First-principles data

ωB97M-V//ωB97X-D3(BJ) gives gaseous Mo(CO)5(thf) (name: pentacarbonyl(tetrahydrofuran)molybdenum) a C 2p component of the MO hosting the attached electron after dissociation of the anion of 45 %, a Mo 4d component of the MO hosting the attached electron after dissociation of the anion of 21 %, an O 2p component of the MO hosting the attached electron after dissociation of the anion of 19 %, a portion of the attached electron's MO in the fragmented anion not spanned by the occupied free-atom shells of 8 % and a spatial extent (rms radius) of the excess-electron orbital in the fragmented anion of 2.2 Å. ωB97M-V//ωB97X-D3(BJ) predicts that gaseous Pt(CO)2(NMe3) (name: dicarbonyl(trimethylamine)platinum) has a C 2p component of the MO hosting the attached electron after dissociation of the anion of 64 %, an O 2p component of the MO hosting the attached electron after dissociation of the anion of 23 %, a portion of the attached electron's MO in the fragmented anion not spanned by the occupied free-atom shells of 13 % and a spatial extent (rms radius) of the excess-electron orbital in the fragmented anion of 2.4 Å. ωB97M-V//ωB97X-D3(BJ) gives gaseous Pt(CO)3(NMe3) (name: tricarbonyl(trimethylamine)platinum) a C 2p component of the MO hosting the attached electron after dissociation of the anion of 62 %, an O 2p component of the MO hosting the attached electron after dissociation of the anion of 23 %, a portion of the attached electron's MO in the fragmented anion not spanned by the occupied free-atom shells of 14 % and a spatial extent (rms radius) of the excess-electron orbital in the fragmented anion of 2.4 Å.